O6PtPuSr in P-31c, no. 163 | DFT (r2SCAN) | effective mass of electrons 26.00 mₑ
Ag4BrCl2F in Pmn21, no. 31 | hybrid DFT (HSE06) | calculated direct band gap 2.85 eV | calculated band gap including spin-orbit coupling 2.05 eV
CaCeY2N4 in P2/m | DFT (r2SCAN) | E_above_hull 32 meV/atom | cohesive energy 5.89 eV atom⁻¹ | density 5.70 g/cc
Th2Pd2In in P4/mbm | DFT (r2SCAN) | absorption cross section per particle volume (C_abs/V) for a small sphere immersed in water, 400 to 700 nm 17 μm²/μm³ | absorption cross section per particle volume (C_abs/V) for a small sphere immersed in water, 700 to 1350 nm 5.1 μm²/μm³
Cu2InS4Sn in I-42m, no. 121 | DFT (r2SCAN) | reflection dip wavelength λ_dip 600 nm | reflectivity at the dip 17 %
Al2Cl8Zn in C2/m, no. 12 | r2SCAN + SOC | r2SCAN+SOC band gap 4.94 eV
BaCdP4O12 in P21/c | DFT (r2SCAN) | average QTAIM charge of Ba 1.72 e | average QTAIM charge of Cd 1.50 e | average QTAIM charge of P 3.88 e | average QTAIM charge of O -1.56 e
Al4Ir2LaRh in R-3m, no. 166 | DFT (r2SCAN) | lightness in the CIE L*a*b* color space 76 | a* value -2 | b* coordinate in CIELAB colour space 0.00 | C*_ab 2
F6Sn2V in P-3m1, no. 164 | r2SCAN+U | largest magnetic moment from the spin density integrated over an atomic sphere 2.31 μ_B
C14H32N6 in P-1, no. 2 | r2SCAN+rVV10 | effective mass of electrons 1.70 mₑ
Bi2MgO4 in C2/m, no. 12 | DFT (r2SCAN) | average QTAIM charge of Bi 1.83 e | average QTAIM charge of Mg 1.76 e | average QTAIM charge of O -1.35 e
Na3WF7 in Cm | r2SCAN+U shifted to the HSE06 gap | n_∞ 1.47 | ε_∞ 2.17 | index of refraction n for 589 nm light 1.48 | long-wavelength Δn 0.015 | Δn at 589 nm 0.016 | V-number 58
AsSc3 in I-4, no. 82 | DFT (r2SCAN) | largest magnetic moment from the spin density integrated over an atomic sphere 0.24 μ_B | average spin splitting in the highest 1 eV of occupied states 0.035 eV | mean spin splitting ⟨ΔE_s⟩ of the empty bands (lowest 1 eV) 0.035 eV | maximal spin polarization P of the charge current 17 % | ΔE (lowest non-altermagnetic order minus lowest altermagnetic order) -10 meV per magnetic atom
C16H8O8Th in C2/c | r2SCAN+rVV10 | mean atomic volume 13.1 Å3/atom
AuBa2CuN in P4/mmm, no. 123 | r2SCAN+rVV10 | Ba 5d partial density of states at the Fermi level per eV per Ba atom 0.72 | Cu 3d partial density of states at the Fermi level per eV per Cu atom 0.28 | Au 5d partial density of states at the Fermi level per eV per Au atom 0.033 | N 2p partial density of states at the Fermi level per eV per N atom 0.60
HfNb5 in Cmmm, no. 65 | DFT (r2SCAN) | 450 nm reflectance 51 % | 550 nm reflectance 51 % | 633 nm reflectance 60 % | 650 nm reflectance 63 %
Au4GaAl in P21/c | DFT (r2SCAN) | interband ε_2 averaged over 800–2500 nm 36
AlCr2VS6 in R3 | DFT (r2SCAN) | compression modulus 104 GPa
Cl6Cu2In in C2/c, no. 15 | r2SCAN+U+rVV10 | m(Cu) 0.33 μ_B
CaRbS4Ta in P21/m, no. 11 | r2SCAN+rVV10 | per-atom electron population of the occupied Rb(4p) states 6.0 | normalized first moment of the occupied Rb 4p projected density of states about the VBM -9.79 eV | per-atom electron population of the occupied Ta(5d) states 3.7 | per-atom electron population of the occupied S(3p) states 4.8 | normalized first moment of the occupied S 3p projected density of states about the VBM -1.68 eV
SnZr5 in P-62m, no. 189 | DFT (r2SCAN) | first-neighbor distance r(Zr–Zr) 3.07 angstrom | shortest Zr–Sn bond length 3.12 angstrom
Cl5Hg2Li in P1, no. 1 | r2SCAN+rVV10 | E(VB) − E(VB−1) 0.06 eV
Th2Ni17-type Be17Ti2 | DFT (r2SCAN) | bandwidth of hyperbolic dispersion 0.00 eV | interband ε_2 averaged over 800–2500 nm 36
Ca3Hf2TiAs6 in C2/m | DFT (r2SCAN) | interband ε_2 averaged over 800–2500 nm 13